Computed values

LuYAsTe in R3m, spin-orbit: if heavy by the Boltzmann equation for a metal (on r²SCAN's electron-phonon coupling, with PBEsol's spin-orbit correction) → phonon-limited electrical resistivity at room temperature (r2SCAN, including any spin-orbit correction) 25.13 uOhm cm, phonon-limited resistivity at room temperature along the most conductive direction (r2SCAN, with any spin-orbit correction) 21.10 uOhm cm, resistivity along the most resistive direction divided by that along the least resistive (r²SCAN, any spin-orbit correction included) 1.93, r2SCAN electron mean free path at room temperature, including any spin-orbit correction 8.2 nm, Drude scattering time τ at room temperature 11.7 fs, line resistivity at 8 nm linewidth and 300 K (square cross-section, r2SCAN with any spin-orbit coupling correction) 41.3 uOhm cm
YZrNbB6 in P6mm, spin-orbit: if heavy by phonons alone in r²SCAN, at 300 K → phonon-limited electrical resistivity at room temperature (r2SCAN, including any spin-orbit correction) 10.67 uOhm cm, r2SCAN electron mean free path at room temperature, including any spin-orbit correction 26.3 nm
YCu4Zn in P-6m2, spin-orbit: if heavy by phonons alone in r²SCAN, at 300 K → phonon-limited electrical resistivity at room temperature (r2SCAN, including any spin-orbit correction) 16.64 uOhm cm, r2SCAN electron mean free path at room temperature, including any spin-orbit correction 6.0 nm
CrB-type niobium monoboride, spin-orbit: if heavy by phonons alone in r²SCAN, at 300 K → phonon-limited electrical resistivity at room temperature (r2SCAN, including any spin-orbit correction) 9.69 uOhm cm, r2SCAN electron mean free path at room temperature, including any spin-orbit correction 16.2 nm
CsZn2P2 in I4/mmm, spin-orbit: if heavy by phonons alone in r²SCAN, at 300 K → phonon-limited electrical resistivity at room temperature (r2SCAN, including any spin-orbit correction) 33.21 uOhm cm, r2SCAN electron mean free path at room temperature, including any spin-orbit correction 8.1 nm
diniobium carbide in P-3m1, spin-orbit: if heavy by phonons alone in r²SCAN, at 300 K → phonon-limited electrical resistivity at room temperature (r2SCAN, including any spin-orbit correction) 23.55 uOhm cm, r2SCAN electron mean free path at room temperature, including any spin-orbit correction 12.6 nm
Mg2Cu3Zn in R-3m, spin-orbit: if heavy by phonons alone in r²SCAN, at 300 K → phonon-limited electrical resistivity at room temperature (r2SCAN, including any spin-orbit correction) 4.85 uOhm cm, r2SCAN electron mean free path at room temperature, including any spin-orbit correction 19.5 nm
Mo3NiB3 in Cmcm, spin-orbit: if heavy by phonons alone in r²SCAN, at 300 K → phonon-limited electrical resistivity at room temperature (r2SCAN, including any spin-orbit correction) 23.65 uOhm cm, r2SCAN electron mean free path at room temperature, including any spin-orbit correction 6.7 nm
Rb3O in C2/m, spin-orbit: if heavy by phonons alone in r²SCAN, at 300 K (remark: relaxed again to a volume 9% larger than its try's) → phonon-limited electrical resistivity at room temperature (r2SCAN, including any spin-orbit correction) 28.20 uOhm cm, r2SCAN electron mean free path at room temperature, including any spin-orbit correction 19.9 nm
Pt4TeSe4 in P-3m1, spin-orbit: if heavy by the Boltzmann equation for a metal (on r²SCAN's electron-phonon coupling, with PBEsol's spin-orbit correction) → phonon-limited electrical resistivity at room temperature (r2SCAN, including any spin-orbit correction) 52.68 uOhm cm, lowest principal resistivity ρ_min at room temperature (phonon scattering only) 42.47 uOhm cm, electrical resistivity anisotropy ratio (max/min) 2.39, r2SCAN electron mean free path at room temperature, including any spin-orbit correction 3.0 nm, electron transport relaxation time τ_tr at room temperature (Drude model, r2SCAN, incl. any SOC correction) 6.3 fs, line resistivity at 8 nm linewidth and 300 K (square cross-section, r2SCAN with any spin-orbit coupling correction) 54.4 uOhm cm
FeCoAlSi in F-43m, spin-orbit: if heavy by phonons alone in r²SCAN, at 300 K → phonon-limited electrical resistivity at room temperature (r2SCAN, including any spin-orbit correction) 6.30 uOhm cm, r2SCAN electron mean free path at room temperature, including any spin-orbit correction 84.8 nm
Ta5W2Mo2B2 in Cmmm, spin-orbit: if heavy by the Boltzmann equation for a metal (on r²SCAN's electron-phonon coupling, with PBEsol's spin-orbit correction) → phonon-limited electrical resistivity at room temperature (r2SCAN, including any spin-orbit correction) 9.41 uOhm cm, lowest principal resistivity ρ_min at room temperature (phonon scattering only) 6.91 uOhm cm, electrical resistivity anisotropy ratio (max/min) 3.50, r2SCAN electron mean free path at room temperature, including any spin-orbit correction 14.9 nm, electron transport relaxation time τ_tr at room temperature (Drude model, r2SCAN, incl. any SOC correction) 18.4 fs, line resistivity at 8 nm linewidth and 300 K (square cross-section, r2SCAN with any spin-orbit coupling correction) 17.3 uOhm cm